| Compound | Functional | Remark | Result |
|---|---|---|---|
| Ta$_{2}$C(10$\bar{1}$0) deposited on AlN(10$\bar{1}$0) | r2SCAN+rVV10 | this method failed a lab check: work of separation | ideal work of separation (W$_{sep}$) 4.50 J m⁻² |
| Fm-3m Ac(100) on I-4 ZnAl2Se4(100) | r2SCAN+rVV10 | this method failed a lab check: work of separation | ideal work of separation (W$_{sep}$) 1.74 J m⁻² |
| interface between Cu(001) and MoO$_{2}$(100) (tugarinovite structure) | r2SCAN+rVV10 | - | separation work 1.60 J m⁻²; work of adhesion (lesser of the work of separation and twice the metal surface energy) 1.60 J m⁻²; equilibrium contact angle 102 deg; interlayer distance at the interface 1.71 angstrom |
| ZrIr$_{3}$(111) deposited on WSe$_{2}$(0001) | r2SCAN+rVV10 | this method failed a lab check: work of separation | ideal work of separation (W$_{sep}$) 1.55 J m⁻² |